First-principles data

La5CoPb3 [P63/mcm]
functional: r2SCAN
total DOS at the Fermi energy calculated with SOC: 0.55 per eV per atom

Ni2SnZr2 [P4/mbm]
functional: r2SCAN
total DOS at the Fermi energy calculated with SOC: 0.46 per eV per atom